N3 Nb2 (space group P-3m1, No. 164) was studied in PET-OMat-S (machine-learned potential), where its V/N equals 10.7 A^3/atom.
cubic diamond (C) (under biaxial strain of -1% in the (111) plane) was studied in AIREBO (force field) (remark: without LO-TO splitting), where its highest phonon wavenumber at q = 0 (without LO–TO splitting) equals 1689 1/cm. Experiment gives unstrained C (diamond, Fd-3m) a highest zone-centre phonon of 1332 cm⁻¹ (single crystal, T2g, Raman).
C1 Ca2 La1 P1 (space group P4mm, No. 99) was studied in MACE-MPA-0 (machine-learned potential), where its V/N equals 24.7 A^3/atom.
Within RPBE, ordered In0.5Al0.5Sb0.25As0.75 (space group Pm, No. 6) is found to have a calculated lowest direct band-gap energy E_dir of 0.641 eV.